Calculated properties

According to PET-OMAD-S (machine-learned potential), a neutral Y vacancy in YRh4Si2 in P42/mnm (28-atom cell, from the pure elements) has a defect formation energy of 4.34 eV.
According to HSE06, a neutral indium antisite on the gallium site in In2Ga2S3Se3 in C2 (30-atom supercell, referenced to the pure elements) (remark: doubtful: it includes the strain energy of another functional's geometry) has a defect formation energy of -0.16 eV.